Computed values

## cubic Ag3Sn2Si3P6 [I-43m, cubic]
r²SCAN results
net spin moment: 0.00 μB per atom

## orthorhombic BaSrTa2O7 [Cmcm, orthorhombic]
r2SCAN+rVV10 results
⟨γ⟩_Wulff: 1.04 J m⁻²
percentage of total facet area from the dominant form in the equilibrium morphology: 41 %
equilibrium crystal shape (ECS) flatness: 1.58
sphericity of the equilibrium crystal shape: 0.86
formation energy E_f of 5 nm NPs: -3.234 eV/atom

## tetragonal AgMg2AlSe4 [I-42m, tetragonal], neutral V(Mg), Mg-rich
r2SCAN+rVV10 results
defect formation energy: 5.09 eV

## rhombohedral CrTa11N12 [R32, rhombohedral]
GGA-PBEsol results
shear modulus μ: 246 GPa
Young's modulus (Y): 599 GPa

## cubic Y3ScO6 [Ia-3, cubic], (111) surface plane, against: InP
band alignment (HSE06, as a correction to r2SCAN) results
ΔEc relative to InP (HSE06): 2.69 eV
HSE06 hole injection barrier from InP: 1.31 eV
limiting band-offset barrier for carriers from InP at the most stable face (HSE06): 1.31 eV

## Y4Pt3Zn [Pmm2]
r²SCAN results
density: 9.32 g/cm3
energy above the convex hull of competing phases: 0 meV per atom
cohesive energy per atom: 5.49 eV/atom
Fermi-level density of states: 0.57 per eV per atom

## CaZn2F6 [Pbcn]
r²SCAN results
calculated minimum direct band gap: 5.17 eV

## orthorhombic Ni2TiO4 [Cmmm, orthorhombic]
r²SCAN results
shear modulus μ: 76 GPa
Young's modulus (Y): 194 GPa

## LN-type ZnSnO3
GGA-PBEsol results
bulk elastic modulus: 183 GPa

## tetragonal Ti3Pd5 [P4/mmm, tetragonal], (001) surface plane
r²SCAN results
surface formation energy: 1.95 J m⁻²

## triclinic Sc6Hf30N24H [P1, triclinic], no spin
r²SCAN results
E_f: -1.57 eV/atom

## orthorhombic W2Si [Fddd, orthorhombic], (013) surface plane
GGA-PBEsol results
electron work function: 4.67 eV

## hexagonal Pr(OH)3
HSE results
remark: 4f levels left out
calculated minimum direct band gap: 5.41 eV
calculated band gap in the presence of spin-orbit coupling: 5.40 eV

## trigonal La4S2Cl3 [P-3m1, trigonal]
r2SCAN+rVV10 results
E_f: -2.38 eV/atom

## SmCo4Sn6 [I-42m], (110) surface
r2SCAN+rVV10 results
surface formation energy: 1.27 J m⁻²

## orthorhombic Bi3GeS6 [Cmc21, orthorhombic]
HSE06 with spin-orbit coupling results
calculated electronic band gap: 0.00 eV

## orthorhombic ordered Zr0.5Ti0.5O2 [P21212, orthorhombic]
DD-r2SCANH with spin-orbit coupling results
smallest vertical gap relative to the band gap Eg, both from DD-r2SCANH: 0.00 eV

## tetragonal ordered Tl3Cd0.125Zn0.875Cl5 [I-4m2, tetragonal]
HSEsol results
net spin moment: 0.00 μB per atom

## cubic V3Ni [Pm-3n, cubic]
r²SCAN results
bulk elastic modulus: 202 GPa

## orthorhombic Ba3Ge5 [Cmcm, orthorhombic], (111) surface plane
r²SCAN results
adsorption energy of intact CO2 (r²SCAN): -1.87 eV

## GdGaGe [I41md]
r²SCAN results
atomic volume: 21.0 A^3/atom

## Ni2Pd4As3 [Amm2]
r²SCAN results
shear modulus μ: 22 GPa
Young's modulus (Y): 64 GPa

## monoclinic CuCdGaTe3 [Cm, monoclinic], (100) surface plane
r²SCAN results
remark: may be polar
surface formation energy: 0.37 J m⁻²

## ZrNbN2 [R-3m]
r²SCAN results
E_f: -1.54 eV/atom